Simulation summary

Within r2SCAN+rVV10, PdSeO3 in C2/m is found to have an average partial charge on palladium by Bader partitioning of 0.98 e, an average partial charge on selenium by Bader partitioning of 2.08 e and an average partial charge on oxygen by Bader partitioning of -1.02 e.
La$_{2}$IrSn in Cmcm was studied in DFT-r2SCAN, where its average partial charge on lanthanum by Bader partitioning equals 1.36 e, its average partial charge on iridium by Bader partitioning equals -1.83 e and its average partial charge on tin by Bader partitioning equals -0.89 e.
C$_{28}$H$_{38}$Br$_{2}$Cu$_{2}$N$_{2}$P$_{2}$PtS$_{2}$ in P-1 was studied in r2SCAN+rVV10, where its average partial charge on sulfur by Bader partitioning equals 0.10 e and its average partial charge on bromine by Bader partitioning equals -0.58 e.
Within DFT-r2SCAN, La$_{3}$Cu$_{2}$In$_{7}$ in R-3m is found to have an average partial charge on lanthanum by Bader partitioning of 1.25 e, an average partial charge on copper by Bader partitioning of -0.43 e and an average partial charge on indium by Bader partitioning of -0.41 e.